Calculated properties

Within r2SCAN, for one domain at 0 K, NaBaMgGaS4 (space group I-4, #82) is found to have an abs(d33) of 0.0 pC/N.
Within HSE06, ZnBe2S3 (space group Cmc21) is found to have an atomic volume of 16.0 Å^3/atom.
Within HSE06+D3, Cs6GaSb3 (space group P21/m, #11) is found to have a magnetic moment of 0.00 μ_B/atom.
Pb2Sb2O7 (space group I41md) was studied in r2SCAN, where its crystallographic density Dx equals 8.40 g/cc, its energy relative to the most stable decomposition products equals 87 meV per atom, its cohesive energy per atom equals 4.20 eV/atom and its density of states at the Fermi energy equals 0.28 per eV per atom.
The (100) surface of CuZnS2 (space group I-42d) was studied in r2SCAN, where its E_vac − EF equals 5.50 eV.
Hf3SiC4 (space group R3m, #160) was studied in r2SCAN, where its formation energy equals -0.61 eV/atom.
Within r2SCAN, ZnPt2O5 (space group Pmn21, #31) is found to have a maximum directional lattice thermal conductivity at 300 K from the Boltzmann transport equation with r2SCAN of 60.08 W m-1 K-1.
inverse spinel magnesium indium oxide (space group P4122, #91) was studied in HSE06, where its theoretical direct band gap equals 3.07 eV.